compound; symmetry; system; theory; remark; effective activation energy for diffusion along c via the Ni antisite-vacancy pair at 300 °C (formation + migration) [eV]
Ni5Al3; Cmmm; 0.2 at.% Al excess, a < b; PBEsol + dilute-defect thermodynamics; "the same calculation in r2SCAN missed its lab check on diffusion in compounds; a lower form of the defect may exist"; 4.24